Calculated properties

With LDA (VWN), we obtain for Sc₂GaN₃ (I4/mmm, tetragonal) a computed band gap of 0.31 eV.